Simulation summary

DFT-HSE06 run on DyFe₃B₂ in P6/mmm, no. 191, +6.75% shear deformation between [11-20] and [0001] finished: density of states within about 0.2 eV of the Fermi level = 0.273 states/eV per atom, spin polarisation near the Fermi level = 21.86 %, largest spin moment on one atom = 4.811 μB
DFT-r2SCAN run on kotulskite (PdTe) finished: density of states within about 0.2 eV of the Fermi level = 0.473 states/eV per atom, mean Fermi velocity = 5.960 10⁵ m/s
DFT-HSE06 run on SrMgAg2In2 in P-3m1, -0.5% biaxial strain in the (0001) plane finished: density of states within about 0.2 eV of the Fermi level = 0.371 states/eV per atom, mean in-plane stress, positive in tension = -0.673 GPa
rMS-RPBEl run on V6CuTeSe in P-6 finished: density of states within about 0.2 eV of the Fermi level = 0.885 states/eV per atom
DFT-r2SCAN run on MnCrP2 in P63/mmc finished: density of states within about 0.2 eV of the Fermi level = 0.555 states/eV per atom, spin polarisation near the Fermi level = -10.40 %, largest spin moment on one atom = 2.449 μB
BEEF-vdW run on Lu₃In₅ in Cmmm, no. 65 finished: density of states within about 0.2 eV of the Fermi level = 0.534 states/eV per atom
DFT (LDA) run on TiPdPt6 in C2/m finished: density of states within about 0.2 eV of the Fermi level = 1.051 states/eV per atom
DFT (LDA) run on monteponite (CdO) finished: density of states within about 0.2 eV of the Fermi level = 0.235 states/eV per atom, mean Fermi velocity = 2.385 10⁵ m/s
DFT-PBEsol run on CsRb₂RhO₄ in I-4m2, no. 119, uniaxial strain ε = -2% along [001] finished: density of states within about 0.2 eV of the Fermi level = 0.492 states/eV per atom, spin polarisation near the Fermi level = 99.31 %, largest spin moment on one atom = 0.898 μB, energy relative to the unstrained cell = 1.037 meV/atom, uniaxial stress, positive in tension = -0.683 GPa
DFT-PBEsol run on Ti6MoFe in I4/mmm, +2.25% uniaxial strain along [001] finished: density of states within about 0.2 eV of the Fermi level = 1.377 states/eV per atom, energy relative to the unstrained cell = 2.782 meV/atom, uniaxial stress, positive in tension = 2.938 GPa
TM run on BaPtGe₂ in R-3m, no. 166, in the unit cell of BaNiGe₂ finished: density of states within about 0.2 eV of the Fermi level = 0.398 states/eV per atom, mean Fermi velocity = 6.453 10⁵ m/s
r2SCAN+D3(BJ) run on TaTi2Se6 in C2/m, -2.4% biaxial strain in the (001) plane finished: density of states within about 0.2 eV of the Fermi level = 0.404 states/eV per atom, energy relative to the unstrained cell = 6.371 meV/atom, mean in-plane stress, positive in tension = -1.832 GPa